DFT results

A Zn atom (with a share of the trapped electrons; neighbours O at 2.02, 2.05 and 2.19 Å; nearest metal Zn at 2.45 Å; 3.25 Å from the defect) at an O vacancy holding one H (charge -1; as H on metal; the missing O was bonded to 2 Ga and 1 Zn; nearest metals Ga at 1.6 Å, Zn at 2.0 Å, Ga at 2.9 Å, Zn at 3.0 Å and Zn at 3.3 Å) in amorphous Ga-Zn-O with Ga:Zn = 1:5 was studied in HSE06 on r²SCAN geometries (remark: such values missed their lab check; a learned potential made the glass; metals trap two of the electrons, and in HSE06 such forms are almost never as stable as charge +1), where its quadrupole coupling C_Q of ⁶⁷Zn equals 21.2 MHz and its field-gradient asymmetry η equals 0.84.
Within LAK on r²SCAN geometries, a Zn atom (bonded to 5 O; 3.92 Å from the defect) at interstitial H (charge -1; as H on metal; nearest metals Zn at 1.6 Å, In at 1.9 Å, Zn at 2.1 Å, Zn at 2.6 Å and Zn at 3.2 Å) in amorphous In-Zn-O with In:Zn = 1:2 (remark: such values missed their lab check; a learned potential made the glass; usually not the lowest form at this charge) is found to have a quadrupole coupling C_Q of ⁶⁷Zn of -12.0 MHz.